Simulation summary

| formula | symmetry | functional | remark | result |
|---|---|---|---|---|
| (100)-oriented In5TlS6 surface | P2_1/m | r²SCAN+rVV10 | perhaps lowered by a distortion | surface energy 0.5 J/m2 |
| MnP-type ZrTe | - | r²SCAN+rVV10 | - | spin polarisation of the current, negative for the minority spin 0.00 %; root-mean-square Fermi velocity 3.08 10⁵ m/s; lowest plasma frequency of any direction 1.69 eV; resistivity times mean free path 41.4 10⁻¹⁶ Ω m²; resistivity times mean free path, along the best axis 31.7 10⁻¹⁶ Ω m²; resistivity times mean free path, along the worst axis 55.5 10⁻¹⁶ Ω m² |